| formula | space group | case | method | remark | E_f [eV] |
|---|---|---|---|---|---|
| orthorhombic MoTe₈VW₂ | Imm2, No. 44 | neutral point defect Vac_W, 24-atom cell, μ_i = μ_i(pure element) | r2SCAN+rVV10 | - | 2.6 |
| cubic AlIr₇ | Fm3̄m, No. 225 | neutral point defect V_Al, 32-site supercell, μ_Al at the Al-rich limit | r2SCAN | doubtful | 3.3 |